Calculated properties

Formula & Space group & Case & Functional & Remark & Result \\
\hline
Bi2Te2Se & R-3m & sheet, 2 layers & DFT-r2SCAN & - & ionization potential (IP) 5.20 eV \\
tin germanide (Sn$_5$Ge$_{11}$) & Pmm2, orthorhombic & neutral Sn vacancy (site 1 of 3), 32-atom supercell, Sn-rich conditions & DFT-PBE & doubtful: it includes the strain energy of another functional's geometry & defect formation enthalpy ΔH$_f$ 1.63 eV \\
manganese palladium arsenide (MnPdAs) & P31m, trigonal & neutral Mn-on-As antisite defect (next to 6 Mn and 3 Pd), 27 atoms per supercell, pure elements as reference & SevenNet-l3i5 (machine-learned potential) & - & defect formation enthalpy ΔH$_f$ 0.72 eV \\
3C-SiC(110) slab & - & 6.2 Å film with H-terminated surfaces & DFT (LDA) & doubtful: it includes the strain energy of another functional's geometry & surface formation energy with respect to the bulk and H$_2$ molecules -0.182 J/m^2 \\
B$_5$P$_3$As$_2$ & Imm2, orthorhombic & - & rSCAN & doubtful: it includes the strain energy of another functional's geometry & heat of formation -0.32 eV per atom \\
lithium bismuth lead oxide (LiBiPb$_2$O$_6$) & R3, rhombohedral & Ta-for-Pb substitution (site 2 of 2), 1 of 6 replaced & DFT-PBEsol & doubtful & substitution energy E$_{sub}$ -6.67 eV \\
tungsten oxide (WO$_2$) & - & thin (100)-oriented layer, ~10 Å thick, outermost O replaced by Se & DFT-PBE & - & near-Fermi-level density of states (DOS, window half-width ≈ 0.2 eV) 0.447 states/eV per atom \\
cesium yttrium cadmium selenide (CsYCdSe$_3$) & Cmcm, orthorhombic & neutral Se vacancy (4-fold site), 36 atoms per supercell, pure elements as reference & PW91 & doubtful: it includes the strain energy of another functional's geometry & defect formation enthalpy ΔH$_f$ 2.19 eV \\